First-principles data

monoclinic HfO$_{2}$ (P2$_{1}$/c), tungsten substitutional on hafnium, total spin moment of 2 μB in the 0 charge state and 3 μB in the -1 charge state by r2SCAN + one-dimensional multiphonon theory with HSE06 coupling (remark: from an extrapolated curve; other routes probably dominate; such values missed their lab check badly, and real capture can be far faster) → electron capture cross section by direct multiphonon emission at 300 K for the defect in charge state 0 2.1e-19 cm²
4H-SiC (P63mc), N on C's site next to interstitial H, on the quasi-cubic site of C, net spin 1 μB at charge +1 and 0 μB at charge 0 by HSE06 + one-dimensional multiphonon theory (remark: one charge is never the lowest (negative U); such values missed their lab check badly, and real capture can be far faster) → direct nonradiative multiphonon hole capture cross section at T = 300 K, initial charge state 0 3.5e-15 cm², direct nonradiative multiphonon hole capture cross section at T = 150 K, initial charge state 0 5.1e-15 cm², direct nonradiative multiphonon hole capture cross section at T = 450 K, initial charge state 0 2.7e-15 cm², nonradiative hole capture coefficient at 300 K, direct multiphonon emission, for a centre initially in charge state 0 3.2e-08 cm³/s, thermal activation energy of σ$_{p}$ near 300 K, hole capture by the defect in charge state 0 -0.02 eV